First-principles data

At the DD-PBE0 level, one N atom replacing one O atom in a-InGaZnO4 cooled at a rate of 270 K ps⁻¹ (at the oxygen position bound to zinc at 1.89, 1.95 and 2.10 Å and to indium at 2.17 Å before defect formation) (remark: a learned potential made the glass; not checked against measurements, and a related check on crystals missed; a single hole may be bound too weakly; one site in one model) shows an effective two-electron correlation energy (U_eff) of -0.43 eV.
At the rev-vdW-DF2 level, CHOH adsorbed on the Rh(111) surface precovered with 9.9 × 10^14 CO/cm² (lateral cell area: 1.01 nm²) (remark: this method missed its lab check on clean surfaces) shows a formation energy E_f with respect to gaseous CH4, H2O and H2 of 1.35 eV and an adsorption energy penalty vs. the clean surface (positive = weaker binding) of 0.15 eV.
At the ωB97M-V//ωB97X-D3(BJ) level, gaseous Pt(CO)3 (name: tricarbonylplatinum) shows an energy change of the cation on relaxation from the neutral geometry of -1.08 eV and an anion relaxation energy (E_relaxed − E_neutral geometry) of -0.14 eV.
According to rev-vdW-DF2//r²SCAN+rVV10, TiCl4 adsorbed on Ge(111), with one H on each top Ge atom (coverage 0.80 per nm², intact) (remark: not checked against measurements; the gap nearly closes, so it's sensitive to the cell and method) has an adsorbate binding energy E_b (more negative = stronger binding) of -0.29 eV.